scalar-relativistic Hartree-Fock gives an isolated system of one neutral phosphorus atom and one neutral nickel atom (ΔE = E_pair − ΣE_atom, lowest electronic state identified) (remark: not checked against measurements) an interaction energy (1.1 Å apart) of 36.41 eV, an interaction energy (1.2 Å apart) of 24.22 eV, an interaction energy (1.3 Å apart) of 16.60 eV, an interaction energy (1.4 Å apart) of 11.72 eV, an interaction energy (1.5 Å apart) of 7.963 eV and an interaction energy (1.6 Å apart) of 5.403 eV.